Calculated properties

[r2SCAN meta-GGA] HgZn5Se6 [C222]: density = 5.835 g/cm³, mean distance to the nearest neighbour = 2.473 Å, lattice constant a = 5.749 Å, lattice constant b = 17.24 Å, lattice constant c = 5.749 Å, mean distance from the Se site to its 4 nearest neighbours = 2.491 Å
[DFT-LDA] MgVI4 [R-3m, No. 166]: calculated band gap = 0.80 eV